Computed values

* rutile titanium dioxide, substitutional Os on the Ti site, M_tot = 3 μ_B at q = +1, M_tot = 2 μ_B at q = 0: HSE06 (remark: the carrier changes its orbital on the way; depends on the cell's size; such barriers missed their lab check, and real ones can be far lower) Marcus barrier for electron capture in charge state +1 0.01 eV